Computed values

Ru2 V1 Y1 in P4/mmm, tetragonal by GGA-PBEsol => electronic DOS in a window of about ±0.2 eV centered on the Fermi energy 0.750 states/eV per atom, ⟨v_F⟩ 2.721 10⁵ m/s
Hf4CN3 in C2/m, (010) surface, 8.1 Å film by GGA-PBE => electronic DOS in a window of about ±0.2 eV centered on the Fermi energy 0.509 states/eV per atom
Ni1 Si1 Ta1 in F-43m, cubic, (110) facet, film thickness 6.0 Å by GGA-PBEsol => electronic DOS in a window of about ±0.2 eV centered on the Fermi energy 0.639 states/eV per atom
Nb1 Si4 W1 in Cmmm, orthorhombic, (100) facet, film thickness 9.1 Å by r²SCAN => electronic DOS in a window of about ±0.2 eV centered on the Fermi energy 0.496 states/eV per atom